Relaxed structures from a DFT study of these cases:
- a C vacancy with added 3 H near the interface of SiO2 on the polar faces of 4H-SiC
- a C vacancy near the interface of SiO2 on the polar faces of 4H-SiC

They can include metastable forms and reference structures, such as a clean host or a free molecule. Learned potentials proposed many of the starting structures, and made any amorphous part.

A periodic cell (C90H11O63Si120, charge -1), relaxed in r2SCAN:
284
Lattice="11.0972 0 0 -0.4268 11.089 0 -0.8096 0.6209 25.9901" pbc="T T T"
C 4.063 4.635 0.491
C 4.932 1.634 0.63
C 3.172 7.624 0.611
C 10.852 0.107 0.745
C 7.963 1.038 0.717
C 1.886 2.38 0.739
C 0.973 5.299 0.712
C 6.161 6.861 0.681
C 8.278 9.024 0.685
C 2.318 10.558 0.739
C 10.015 3.049 0.767
C 7.035 3.888 0.756
C 9.184 6.065 0.797
C 0.184 8.286 0.784
C 5.306 9.813 0.764
Si 3.625 2.897 1.22
Si 2.755 5.853 1.157
Si 6.599 2.173 1.329
Si 5.742 5.129 1.279
Si 7.856 7.319 1.34
Si 4.881 8.083 1.318
Si 1.895 8.816 1.327
Si 7.036 10.318 1.256
Si 4.035 11.04 1.345
Si 1.46 0.659 1.363
Si 0.606 3.576 1.367
Si 8.739 4.316 1.374
Si -0.224 6.583 1.422
Si 9.985 9.496 1.365
Si 9.636 1.361 1.478
C 3.621 2.898 3.141
C 2.752 5.844 3.105
C 1.47 0.666 3.24
C 6.599 2.149 3.212
C 0.618 3.606 3.241
C 8.739 4.357 3.242
C 5.732 5.111 3.174
C 7.878 7.317 3.22
C 4.882 8.068 3.198
C 1.905 8.803 3.212
C 10.002 9.519 3.244
C 7.038 10.308 3.173
C 4.037 11.032 3.219
C 9.607 1.384 3.31
C -0.22 6.57 3.272
Si 6.175 0.425 3.842
Si 3.186 1.175 3.838
Si 5.314 3.387 3.821
Si 2.338 4.128 3.801
Si 7.441 5.593 3.845
Si 4.451 6.338 3.812
Si 1.498 7.07 3.84
Si 6.594 8.569 3.828
Si 3.608 9.299 3.846
Si 0.214 1.893 3.91
Si 8.308 2.632 3.869
Si 10.447 4.842 3.881
Si 9.584 7.803 3.881
Si 0.621 10.025 3.871
Si 8.729 10.749 3.889
C 6.175 0.414 5.728
C 3.187 1.17 5.733
C 8.314 2.634 5.738
C 5.318 3.381 5.713
C 2.337 4.132 5.7
C 7.445 5.595 5.733
C 4.457 6.338 5.713
C 1.494 7.072 5.732
C 6.593 8.564 5.726
C 3.608 9.29 5.731
C 0.206 1.895 5.782
C 10.446 4.849 5.756
C 9.587 7.807 5.761
C 0.625 10.029 5.763
C 8.727 10.755 5.768
Si 6.607 2.142 6.337
Si 3.604 2.905 6.345
Si 1.488 0.669 6.403
Si 9.584 1.396 6.385
Si 0.643 3.629 6.378
Si 8.733 4.36 6.368
Si 5.733 5.107 6.356
Si 2.763 5.843 6.375
Si -0.214 6.577 6.37
Si 7.867 7.326 6.364
Si 4.886 8.06 6.366
Si 1.909 8.794 6.383
Si 10.014 9.533 6.399
Si 7.017 10.279 6.396
Si 4.037 11.009 6.355
C 6.612 2.137 8.196
C 3.601 2.906 8.218
C 8.736 4.357 8.24
C 5.731 5.108 8.236
C -0.211 6.582 8.242
C 7.865 7.333 8.237
C 4.032 10.994 8.235
C 1.49 0.673 8.291
C 9.581 1.395 8.254
C 0.651 3.629 8.253
C 2.761 5.839 8.268
C 4.888 8.057 8.257
C 1.91 8.793 8.269
C 10.015 9.54 8.279
C 7.013 10.285 8.286
Si 4.888 1.653 8.737
Si 6.997 3.854 8.845
Si 9.165 6.111 8.835
Si 7.87 0.931 8.932
Si 1.93 2.409 8.939
Si 10.046 3.11 8.857
Si 4.037 4.605 8.922
Si 1.057 5.346 8.914
Si 6.167 6.825 8.896
Si 3.189 7.561 8.919
Si 0.2 8.301 8.905
Si 8.298 9.052 8.91
Si 5.307 9.777 8.927
Si 2.337 10.516 8.92
Si -0.656 11.274 8.916
H 4.922 1.843 10.199
C 10.061 3.103 10.716
C 6.999 3.853 10.692
C 9.165 6.118 10.683
C 7.87 0.955 10.836
C 1.948 2.436 10.839
C 4.038 4.637 10.823
C 1.052 5.348 10.821
C 6.175 6.815 10.792
C 3.188 7.563 10.825
C 0.186 8.289 10.793
C 8.297 9.056 10.802
C 5.31 9.734 10.824
C 2.313 10.486 10.801
C -0.654 11.286 10.805
Si 8.734 4.349 11.122
Si 1.502 0.692 11.411
Si 5.775 5.076 11.401
Si -0.259 6.561 11.404
Si 7.884 7.303 11.395
Si 1.889 8.786 11.425
Si 10.018 9.553 11.401
Si 7.01 10.3 11.439
H 5.564 0.973 11.497
H 3.977 1.37 11.535
Si 9.581 1.436 11.455
Si 0.628 3.621 11.46
Si 2.764 5.84 11.463
Si 4.904 8.035 11.467
Si 6.546 2.221 11.584
Si 3.699 2.934 11.633
Si 4.004 10.904 11.577
C 8.743 4.335 12.851
C 1.498 0.683 13.278
C 5.821 5.074 13.297
C -0.281 6.539 13.307
C 7.906 7.276 13.293
C 1.878 8.792 13.307
C 10.021 9.564 13.274
C 7.021 10.283 13.335
C 9.598 1.455 13.439
C 0.572 3.631 13.42
C 2.781 5.858 13.377
C 4.919 8.043 13.419
C 6.667 2.184 13.524
C 4.017 10.933 13.501
C 3.571 2.954 13.601
Si 7.647 5.441 13.819
Si 8.38 2.885 13.942
Si 10.207 4.801 13.863
Si 4.552 6.291 13.939
Si 1.422 7.073 13.91
Si 9.6 7.821 13.856
Si 0.625 10.05 13.893
Si 8.732 10.785 13.935
Si 6.175 0.418 14.01
Si 3.176 1.147 14.007
Si 0.237 1.877 13.994
Si 5.361 3.412 14.028
Si 6.66 8.527 13.966
Si 2.239 4.203 14.093
Si 3.555 9.196 14.073
C 8.764 4.441 15.178
H 1.263 7.147 15.359
O 9.538 7.954 15.493
O 0.662 10.211 15.548
O 2.954 1.013 15.643
O 4.756 6.174 15.582
O 6.982 8.565 15.607
O 8.731 10.524 15.574
O 5.637 11.458 15.634
O 0.425 1.662 15.666
O 5.55 3.66 15.664
O 1.92 4.529 15.702
O 3.307 8.897 15.687
Si 8.479 9.012 16.135
Si 1.519 0.544 16.236
H 8.76 4.506 16.263
Si 5.163 4.94 16.561
H 10.392 1.763 17.085
Si 2.363 5.138 17.135
Si 6.214 0.736 17.175
O 2.406 6.753 17.178
Si 3.066 8.235 17.151
O 7.437 1.779 17.333
O 3.848 4.571 17.436
O 6.231 5.335 17.71
O 8.728 8.961 17.711
O 4.878 1.459 17.765
O 4.532 8.17 17.823
O 1.196 11.512 17.845
O 6.067 10.414 17.942
O 10.015 1.565 17.956
O 2.095 9.121 18.104
Si 8.597 2.164 18.385
O 1.475 4.569 18.368
O 8.692 3.786 18.531
O 8.932 6.489 18.72
Si 5.558 9.062 18.677
Si 8.373 7.997 18.951
Si 1.467 10.343 18.956
O 6.764 8.07 19.094
Si 4.553 2.217 19.161
O 2.987 2.591 19.31
Si 5.861 5.053 19.297
O 5.477 3.491 19.438
Si 8.683 5.084 19.499
Si 1.873 3.689 19.678
O 0.052 10.027 19.661
O 8.162 1.459 19.78
H 4.811 5.929 19.808
O 4.811 9.533 20.021
O 0.522 2.981 20.232
O 7.216 5.236 20.172
O 2.483 10.697 20.194
O 4.974 1.159 20.304
O 9.038 8.599 20.285
O 9.796 4.871 20.647
Si 4.039 10.77 20.689
Si 10.081 9.703 20.824
O 2.428 4.641 20.902
Si 8.66 1.175 21.282
Si -0.529 3.608 21.308
O 9.248 10.997 21.326
O 9.502 2.488 21.743
O 1.047 6.706 21.748
O -0.237 9.036 22.081
O 7.34 0.935 22.209
Si 1.641 5.255 22.183
O 4.5 10.679 22.243
O 0.393 4.235 22.511
Si 0.19 7.644 22.752
Si 5.616 11.53 23.07
O 9.96 6.801 23.191
O 2.522 5.529 23.514
O 5.228 1.585 23.835
O 1.138 7.919 24.042
O 8.833 4.46 24.085
O 4.089 3.704 24.204
O 2.622 1.579 24.347
O 9.777 2.035 24.308
O 5.08 5.989 24.296
O 3.936 8.179 24.253
O 6.676 8.249 24.259
O 2.388 10.113 24.317
O 8.707 10.379 24.316
O 6.159 10.654 24.302
O 0 11.234 24.315
Si 9.589 5.878 24.459
Si 3.676 5.181 24.601
Si 4.069 2.21 24.741
Si 5.323 7.512 24.806
Si 2.442 8.559 24.756
Si 7.317 9.671 24.825
Si 1.5 11.316 24.889
Si 9.635 11.625 24.874
Si 8.803 3.122 25.033
O 7.454 2.136 25.307
O -0.094 5.667 25.27
O 8.545 6.765 25.337
H 0.994 3.012 25.634
H 6.26 4.498 25.652
H -0.649 8.86 25.679
H 4.464 10.444 25.662

A periodic cell (C90H11O63Si120, charge -1), relaxed in r2SCAN:
284
Lattice="11.0972 0 0 -0.4268 11.089 0 -0.8096 0.6209 25.9901" pbc="T T T"
C 4.063 4.635 0.491
C 4.932 1.634 0.63
C 3.172 7.624 0.611
C 10.852 0.107 0.745
C 7.963 1.038 0.717
C 1.886 2.38 0.739
C 0.973 5.299 0.712
C 6.161 6.861 0.681
C 8.278 9.024 0.685
C 2.318 10.558 0.739
C 10.015 3.049 0.766
C 7.035 3.888 0.756
C 9.184 6.065 0.797
C 0.183 8.286 0.784
C 5.306 9.813 0.764
Si 3.626 2.897 1.22
Si 2.755 5.853 1.157
Si 6.599 2.173 1.329
Si 5.742 5.129 1.279
Si 7.856 7.319 1.34
Si 4.88 8.083 1.318
Si 1.895 8.816 1.327
Si 7.036 10.317 1.256
Si 4.035 11.04 1.345
Si 1.46 0.659 1.363
Si 0.606 3.576 1.367
Si 8.739 4.316 1.374
Si -0.224 6.583 1.422
Si 9.985 9.496 1.365
Si 9.635 1.361 1.478
C 3.621 2.897 3.141
C 2.752 5.844 3.105
C 1.469 0.666 3.239
C 6.599 2.149 3.212
C 0.618 3.606 3.241
C 8.739 4.357 3.242
C 5.732 5.111 3.174
C 7.878 7.317 3.22
C 4.882 8.068 3.197
C 1.905 8.803 3.212
C 10.002 9.519 3.244
C 7.038 10.308 3.173
C 4.037 11.032 3.219
C 9.607 1.384 3.31
C -0.22 6.57 3.272
Si 6.175 0.425 3.842
Si 3.186 1.175 3.838
Si 5.313 3.386 3.821
Si 2.338 4.128 3.801
Si 7.441 5.593 3.845
Si 4.451 6.338 3.811
Si 1.498 7.07 3.84
Si 6.594 8.569 3.828
Si 3.608 9.299 3.846
Si 0.214 1.893 3.91
Si 8.307 2.632 3.869
Si 10.447 4.842 3.881
Si 9.584 7.803 3.881
Si 0.621 10.025 3.871
Si 8.729 10.749 3.889
C 6.175 0.414 5.728
C 3.186 1.17 5.733
C 8.314 2.634 5.738
C 5.318 3.381 5.713
C 2.337 4.132 5.7
C 7.445 5.595 5.733
C 4.457 6.338 5.713
C 1.494 7.072 5.732
C 6.593 8.564 5.726
C 3.608 9.29 5.73
C 0.206 1.895 5.782
C 10.446 4.849 5.756
C 9.587 7.807 5.761
C 0.625 10.029 5.763
C 8.727 10.755 5.768
Si 6.607 2.142 6.337
Si 3.604 2.904 6.344
Si 1.488 0.669 6.403
Si 9.584 1.396 6.385
Si 0.643 3.628 6.378
Si 8.733 4.36 6.368
Si 5.733 5.107 6.356
Si 2.764 5.843 6.374
Si -0.214 6.577 6.37
Si 7.867 7.326 6.364
Si 4.886 8.06 6.366
Si 1.909 8.794 6.383
Si 10.014 9.533 6.399
Si 7.017 10.279 6.395
Si 4.037 11.009 6.355
C 6.611 2.137 8.196
C 3.601 2.906 8.217
C 8.736 4.357 8.239
C 5.731 5.108 8.236
C -0.211 6.582 8.242
C 7.865 7.333 8.237
C 4.032 10.994 8.234
C 1.49 0.673 8.291
C 9.581 1.395 8.254
C 0.651 3.629 8.252
C 2.761 5.839 8.268
C 4.888 8.057 8.257
C 1.909 8.793 8.268
C 10.015 9.54 8.279
C 7.014 10.285 8.286
Si 4.888 1.653 8.737
Si 6.997 3.854 8.845
Si 9.164 6.111 8.835
Si 7.87 0.931 8.932
Si 1.93 2.409 8.939
Si 10.046 3.11 8.857
Si 4.037 4.605 8.921
Si 1.057 5.346 8.913
Si 6.167 6.825 8.896
Si 3.189 7.561 8.919
Si 0.2 8.301 8.905
Si 8.298 9.052 8.91
Si 5.307 9.776 8.926
Si 2.337 10.516 8.92
Si -0.656 11.274 8.916
H 4.922 1.843 10.199
C 10.062 3.104 10.716
C 6.999 3.853 10.692
C 9.165 6.119 10.683
C 7.869 0.956 10.836
C 1.948 2.436 10.839
C 4.038 4.637 10.823
C 1.053 5.348 10.821
C 6.175 6.815 10.792
C 3.188 7.563 10.824
C 0.186 8.29 10.793
C 8.297 9.056 10.801
C 5.31 9.735 10.823
C 2.313 10.486 10.801
C -0.654 11.286 10.805
Si 8.734 4.349 11.122
Si 1.503 0.692 11.411
Si 5.775 5.077 11.401
Si -0.258 6.561 11.404
Si 7.885 7.303 11.394
Si 1.889 8.786 11.425
Si 10.018 9.553 11.401
Si 7.01 10.3 11.439
H 5.564 0.974 11.498
H 3.977 1.369 11.536
Si 9.581 1.436 11.455
Si 0.628 3.621 11.459
Si 2.764 5.84 11.463
Si 4.904 8.035 11.467
Si 6.546 2.221 11.584
Si 3.699 2.935 11.633
Si 4.004 10.905 11.577
C 8.743 4.335 12.851
C 1.498 0.683 13.278
C 5.821 5.075 13.297
C -0.281 6.539 13.307
C 7.906 7.276 13.293
C 1.878 8.792 13.307
C 10.021 9.565 13.274
C 7.021 10.283 13.335
C 9.599 1.456 13.439
C 0.572 3.631 13.419
C 2.781 5.858 13.376
C 4.919 8.043 13.419
C 6.667 2.184 13.524
C 4.017 10.933 13.501
C 3.571 2.954 13.6
Si 7.647 5.441 13.819
Si 8.38 2.885 13.942
Si 10.207 4.801 13.863
Si 4.552 6.292 13.939
Si 1.423 7.073 13.91
Si 9.601 7.821 13.856
Si 0.625 10.05 13.893
Si 8.732 10.785 13.934
Si 6.175 0.419 14.01
Si 3.176 1.148 14.006
Si 0.237 1.878 13.993
Si 5.361 3.413 14.028
Si 6.661 8.527 13.965
Si 2.239 4.203 14.092
Si 3.555 9.196 14.073
C 8.764 4.442 15.178
H 1.263 7.147 15.359
O 9.538 7.954 15.492
O 0.663 10.211 15.547
O 2.954 1.013 15.642
O 4.756 6.174 15.582
O 6.982 8.565 15.607
O 8.731 10.524 15.574
O 5.636 11.459 15.634
O 0.424 1.662 15.666
O 5.549 3.66 15.665
O 1.919 4.529 15.702
O 3.307 8.897 15.687
Si 8.479 9.012 16.134
Si 1.519 0.544 16.236
H 8.761 4.507 16.263
Si 5.163 4.941 16.562
H 10.391 1.762 17.082
Si 2.363 5.139 17.135
Si 6.214 0.736 17.175
O 2.405 6.753 17.178
Si 3.065 8.236 17.151
O 7.436 1.78 17.334
O 3.848 4.572 17.436
O 6.231 5.335 17.71
O 8.729 8.961 17.711
O 4.877 1.458 17.766
O 4.532 8.171 17.823
O 1.196 11.512 17.845
O 6.068 10.413 17.94
O 10.015 1.565 17.954
O 2.094 9.121 18.104
Si 8.597 2.164 18.385
O 1.475 4.569 18.368
O 8.693 3.786 18.533
O 8.932 6.489 18.72
Si 5.558 9.062 18.677
Si 8.373 7.997 18.951
Si 1.467 10.344 18.955
O 6.764 8.07 19.093
Si 4.552 2.217 19.161
O 2.986 2.59 19.31
Si 5.86 5.053 19.297
O 5.476 3.491 19.437
Si 8.682 5.084 19.5
Si 1.872 3.689 19.678
O 0.052 10.028 19.661
O 8.164 1.457 19.78
H 4.809 5.928 19.808
O 4.813 9.535 20.02
O 0.521 2.981 20.231
O 7.215 5.236 20.172
O 2.483 10.697 20.194
O 4.973 1.16 20.306
O 9.038 8.6 20.285
O 9.795 4.872 20.649
Si 4.039 10.77 20.69
Si 10.081 9.703 20.824
O 2.428 4.641 20.901
Si 8.661 1.175 21.282
Si -0.529 3.608 21.308
O 9.248 10.998 21.327
O 9.502 2.488 21.743
O 1.048 6.706 21.748
O -0.236 9.036 22.08
O 7.34 0.935 22.209
Si 1.641 5.255 22.183
O 4.5 10.678 22.243
O 0.393 4.234 22.511
Si 0.19 7.644 22.752
Si 5.617 11.529 23.07
O 9.96 6.801 23.191
O 2.522 5.528 23.514
O 5.228 1.585 23.834
O 1.138 7.919 24.042
O 8.833 4.46 24.084
O 4.09 3.704 24.205
O 2.622 1.579 24.348
O 9.777 2.035 24.308
O 5.08 5.989 24.296
O 3.936 8.179 24.253
O 6.676 8.249 24.259
O 2.388 10.113 24.317
O 8.707 10.378 24.316
O 6.159 10.655 24.303
O 0 11.234 24.315
Si 9.589 5.878 24.459
Si 3.676 5.181 24.601
Si 4.07 2.21 24.741
Si 5.322 7.512 24.806
Si 2.442 8.559 24.756
Si 7.317 9.671 24.825
Si 1.5 11.316 24.889
Si 9.635 11.625 24.874
Si 8.803 3.122 25.032
O 7.454 2.136 25.307
O -0.094 5.667 25.27
O 8.545 6.765 25.337
H 0.994 3.012 25.634
H 6.258 4.498 25.652
H -0.649 8.861 25.679
H 4.464 10.444 25.662

A periodic cell (C90H11O63Si120, charge -1), relaxed in r2SCAN:
284
Lattice="11.0972 0 0 -0.4268 11.089 0 -0.8096 0.6209 25.9901" pbc="T T T"
C 4.064 4.635 0.491
C 4.932 1.634 0.63
C 3.173 7.624 0.611
C 10.853 0.107 0.745
C 7.964 1.038 0.717
C 1.887 2.38 0.739
C 0.974 5.299 0.712
C 6.162 6.861 0.681
C 8.28 9.023 0.685
C 2.319 10.558 0.738
C 10.015 3.049 0.766
C 7.035 3.888 0.756
C 9.185 6.065 0.797
C 0.184 8.286 0.784
C 5.306 9.813 0.764
Si 3.626 2.897 1.22
Si 2.756 5.853 1.158
Si 6.599 2.173 1.329
Si 5.742 5.129 1.28
Si 7.857 7.318 1.34
Si 4.881 8.082 1.318
Si 1.896 8.816 1.327
Si 7.036 10.317 1.255
Si 4.036 11.04 1.344
Si 1.461 0.659 1.362
Si 0.606 3.576 1.367
Si 8.739 4.316 1.374
Si -0.223 6.583 1.421
Si 9.986 9.496 1.364
Si 9.636 1.361 1.478
C 3.62 2.898 3.141
C 2.752 5.845 3.106
C 1.47 0.666 3.239
C 6.599 2.149 3.212
C 0.618 3.607 3.241
C 8.738 4.357 3.242
C 5.732 5.111 3.175
C 7.878 7.316 3.219
C 4.883 8.067 3.197
C 1.905 8.803 3.211
C 10.003 9.518 3.243
C 7.039 10.307 3.171
C 4.037 11.032 3.218
C 9.608 1.384 3.309
C -0.22 6.571 3.272
Si 6.176 0.424 3.839
Si 3.186 1.175 3.837
Si 5.313 3.386 3.822
Si 2.337 4.129 3.8
Si 7.44 5.592 3.845
Si 4.451 6.338 3.813
Si 1.497 7.072 3.841
Si 6.595 8.568 3.827
Si 3.608 9.299 3.845
Si 0.214 1.893 3.908
Si 8.308 2.632 3.868
Si 10.446 4.843 3.88
Si 9.584 7.803 3.88
Si 0.622 10.025 3.87
Si 8.73 10.749 3.887
C 6.178 0.412 5.723
C 3.188 1.171 5.732
C 8.314 2.633 5.738
C 5.317 3.38 5.715
C 2.335 4.135 5.7
C 7.443 5.593 5.734
C 4.457 6.338 5.715
C 1.493 7.075 5.734
C 6.593 8.562 5.724
C 3.609 9.29 5.729
C 0.207 1.897 5.78
C 10.443 4.851 5.756
C 9.586 7.808 5.76
C 0.626 10.031 5.762
C 8.729 10.754 5.765
Si 6.608 2.138 6.336
Si 3.601 2.906 6.343
Si 1.49 0.67 6.402
Si 9.586 1.395 6.382
Si 0.639 3.631 6.374
Si 8.729 4.359 6.37
Si 5.732 5.105 6.361
Si 2.762 5.846 6.375
Si -0.216 6.579 6.37
Si 7.867 7.324 6.364
Si 4.888 8.061 6.367
Si 1.911 8.799 6.386
Si 10.015 9.533 6.397
Si 7.02 10.276 6.391
Si 4.04 11.008 6.35
C 6.612 2.128 8.196
C 3.592 2.911 8.219
C 0.642 3.635 8.248
C 8.728 4.354 8.242
C 5.727 5.102 8.244
C -0.214 6.586 8.243
C 7.864 7.329 8.236
C 4.04 10.999 8.226
C 1.492 0.676 8.289
C 9.585 1.392 8.251
C 2.756 5.847 8.268
C 4.891 8.06 8.259
C 1.914 8.804 8.272
C 10.018 9.539 8.277
C 7.021 10.277 8.278
Si 4.882 1.663 8.726
Si 9.161 6.107 8.836
Si 7.88 0.915 8.922
Si 1.912 2.414 8.927
Si 10.038 3.109 8.855
Si 6.99 3.84 8.856
Si 4.026 4.612 8.922
Si 1.051 5.352 8.912
Si 6.166 6.822 8.899
Si 3.191 7.57 8.919
Si 0.206 8.306 8.906
Si 8.303 9.043 8.909
Si 5.316 9.783 8.928
Si 2.354 10.532 8.93
Si -0.65 11.27 8.916
H 4.927 1.64 10.19
C 10.039 3.098 10.713
C 6.974 3.783 10.703
C 9.159 6.102 10.683
C 7.918 0.897 10.825
C 1.875 2.446 10.828
C 4.005 4.647 10.823
C 1.043 5.355 10.819
C 6.171 6.8 10.794
C 3.193 7.581 10.823
C 0.208 8.302 10.793
C 8.314 9.03 10.801
C 5.336 9.75 10.825
C 2.388 10.538 10.811
C -0.635 11.274 10.805
Si 8.705 4.328 11.122
Si 1.516 0.686 11.411
Si 5.766 5.05 11.397
Si -0.26 6.569 11.401
Si 7.884 7.286 11.395
Si 1.922 8.828 11.424
Si 10.029 9.545 11.401
Si 7.034 10.268 11.441
Si 9.602 1.42 11.456
Si 0.584 3.636 11.459
Si 2.752 5.866 11.46
Si 4.908 8.049 11.469
H 3.94 1.416 11.569
Si 6.578 2.038 11.581
H 5.089 2.618 11.573
Si 3.53 2.976 11.622
Si 4.141 11.034 11.602
C 8.735 4.331 12.85
C 1.5 0.686 13.278
C 5.813 5.064 13.291
C -0.282 6.542 13.305
C 7.904 7.267 13.295
C 1.886 8.803 13.305
C 10.026 9.561 13.275
C 7.03 10.271 13.337
C 9.601 1.45 13.439
C 0.561 3.636 13.42
C 2.774 5.866 13.375
C 4.922 8.043 13.42
C 6.669 2.164 13.524
C 4.03 10.94 13.523
C 3.553 2.959 13.586
Si 7.639 5.434 13.818
Si 8.377 2.88 13.937
Si 10.198 4.805 13.863
Si 4.55 6.29 13.934
Si 1.421 7.086 13.906
Si 9.599 7.818 13.857
Si 0.63 10.053 13.893
Si 8.737 10.778 13.937
Si 6.183 0.409 14.021
Si 3.179 1.148 14.007
Si 0.236 1.878 13.995
Si 5.357 3.404 14.017
Si 6.663 8.521 13.97
Si 2.226 4.214 14.094
Si 3.56 9.204 14.073
C 8.759 4.438 15.177
H 1.261 7.159 15.356
O 9.539 7.95 15.494
O 0.668 10.216 15.548
O 2.955 1.027 15.644
O 4.758 6.162 15.577
O 6.985 8.558 15.611
O 8.737 10.519 15.577
O 5.671 11.432 15.649
O 0.425 1.665 15.667
O 5.532 3.64 15.654
O 1.917 4.53 15.703
O 3.309 8.889 15.687
Si 8.481 9.008 16.138
Si 1.522 0.549 16.238
H 8.758 4.503 16.262
Si 5.161 4.926 16.553
H 10.393 1.757 17.084
Si 2.365 5.136 17.137
Si 6.225 0.727 17.186
O 2.41 6.75 17.18
Si 3.07 8.233 17.151
O 7.438 1.782 17.343
O 3.848 4.563 17.432
O 6.236 5.314 17.698
O 8.73 8.957 17.714
O 4.881 1.449 17.764
O 4.537 8.17 17.823
O 1.2 11.512 17.846
O 10.018 1.555 17.955
O 6.077 10.412 17.966
O 2.098 9.119 18.104
Si 8.604 2.162 18.389
O 1.478 4.565 18.369
O 8.708 3.784 18.532
O 8.938 6.487 18.723
Si 5.561 9.055 18.687
Si 8.376 7.993 18.955
Si 1.469 10.341 18.955
O 6.766 8.06 19.099
Si 4.555 2.207 19.159
O 2.99 2.585 19.311
Si 5.865 5.042 19.287
O 5.479 3.482 19.437
Si 8.689 5.081 19.5
Si 1.876 3.684 19.679
O 0.053 10.025 19.659
O 8.169 1.459 19.785
H 4.815 5.922 19.791
O 4.809 9.519 20.03
O 0.524 2.979 20.234
O 7.218 5.228 20.164
O 2.484 10.692 20.196
O 4.977 1.149 20.303
O 9.039 8.599 20.288
O 9.798 4.87 20.653
Si 4.04 10.762 20.692
Si 10.084 9.702 20.824
O 2.432 4.637 20.902
Si 8.665 1.173 21.286
Si -0.526 3.606 21.311
O 9.253 10.996 21.329
O 9.506 2.486 21.748
O 1.05 6.703 21.747
O -0.231 9.035 22.079
O 7.343 0.932 22.211
Si 1.645 5.253 22.183
O 4.502 10.677 22.246
O 0.398 4.232 22.513
Si 0.193 7.642 22.751
Si 5.618 11.529 23.071
O 9.962 6.8 23.19
O 2.525 5.529 23.513
O 5.229 1.585 23.834
O 1.141 7.917 24.041
O 8.834 4.46 24.084
O 4.091 3.704 24.204
O 2.624 1.578 24.347
O 9.778 2.035 24.309
O 5.082 5.988 24.296
O 3.937 8.179 24.253
O 6.677 8.249 24.259
O 2.388 10.112 24.317
O 8.708 10.378 24.316
O 6.16 10.655 24.305
O 0.001 11.234 24.315
Si 9.59 5.878 24.459
Si 3.677 5.181 24.601
Si 4.071 2.21 24.741
Si 5.324 7.512 24.806
Si 2.443 8.559 24.755
Si 7.318 9.67 24.825
Si 1.501 11.316 24.888
Si 9.636 11.625 24.874
Si 8.804 3.122 25.032
O 7.454 2.137 25.306
O -0.093 5.667 25.27
O 8.546 6.765 25.337
H 0.995 3.013 25.634
H 6.258 4.499 25.652
H -0.648 8.86 25.679
H 4.464 10.443 25.662
